Calculated properties

* InGaZnO4 (amorphous), Zn atom (neighbours O at 1.92, 1.94, 1.96 and 2.15 Å; nearest metal In at 2.88 Å; 3.4 Å from the defect) at an O vacancy (charge +2; the missing O was bonded to 2 Ga and 1 Zn; nearest metals Zn at 1.8 Å, Ga at 2.2 Å, Ga at 2.3 Å, Zn at 2.9 Å and Zn at 3.4 Å): LAK ΔSCF on r²SCAN geometries (remark: not checked against measurements; a learned potential made the glass; without the cell's charged background, about 0.2 eV higher per unit of positive charge) core-level Zn 2p binding-energy shift (relative to its element's mean in the defect-free film) -0.13 eV